{"compound": "ZnSn3O4", "system": "sheet", "method": "LAK", "remark": "doubtful", "ionization energy [eV]": 3.07}
{"compound": "SrCaSi (110)", "space_group": "F-43m, no. 216", "system": "film 10.4 angstroms in thickness", "method": "r2SCAN", "ionization energy [eV]": 3.11}
{"compound": "Li2Cu2TiS4", "space_group": "I-42m", "system": "(001) surface, 11.2 Å film", "method": "r²SCAN+rVV10", "ionization energy [eV]": 3.82}
{"compound": "In4P2AsSb", "space_group": "P3m1", "system": "(11-20) surface, 6.4 Å film", "method": "PBEsol", "ionization energy [eV]": 5.14}
{"compound": "TlTaF6 (11-20)", "space_group": "R-3m, no. 166", "system": "film 11.6 angstroms in thickness", "method": "PBEsol", "ionization energy [eV]": 8.86}
{"compound": "BaHfSe3 (001)", "space_group": "Cmcm, no. 63", "system": "film 7.8 angstroms in thickness", "method": "BEEF-vdW", "ionization energy [eV]": 4.70}
{"compound": "Hf3ZrS8", "system": "point defect Se_S (next to 2 Hf and 1 Zr) in a sheet, 1 of 24 replaced", "method": "TPSS", "ionization energy [eV]": 6.44}
{"compound": "MgHgZnS3", "space_group": "Imm2", "system": "(010) surface, 8.0 Å film", "method": "HSE06", "ionization energy [eV]": 6.38}
{"compound": "MgCd2Zn2S5 (010)", "space_group": "Cm, no. 8", "system": "film 5.9 angstroms in thickness", "method": "HISS+SOC", "ionization energy [eV]": 7.00}
{"compound": "MgCd2Cl6", "space_group": "C2/m, no. 12", "system": "2D slab, 2 layers thick", "method": "HSE06+D3", "ionization energy [eV]": 8.90}
{"compound": "LaBiO3 (10-11)", "space_group": "R-3, no. 148", "system": "film 10.2 angstroms in thickness", "method": "MS0", "ionization energy [eV]": 5.71}
{"compound": "KZn4P3", "space_group": "R-3m", "system": "(11-20) surface, 8.0 Å film", "method": "r²SCAN+rVV10", "ionization energy [eV]": 4.43}
{"compound": "CaZrO3 (010)", "space_group": "Cmcm, no. 63", "system": "film 20.7 angstroms in thickness", "method": "TASK", "ionization energy [eV]": 2.72}
{"compound": "Ba2CaTeO6 (110)", "space_group": "Fm-3m, no. 225", "system": "film 5.9 angstroms in thickness", "method": "HSE06", "ionization energy [eV]": 5.94}
{"compound": "alpha-SnO", "space_group": "P4/nmm", "system": "sheet, 3 layers", "method": "LDA", "ionization energy [eV]": 4.56, "experiment": "SnO (P4/nmm): ionisation energy = 4.65 eV (film, p-type, measured in air, photoelectron spectroscopy in air)"}
{"compound": "Sr3As2 (0001)", "space_group": "P-3m1, no. 164", "system": "film 6.7 angstroms in thickness", "method": "WC", "ionization energy [eV]": 2.32}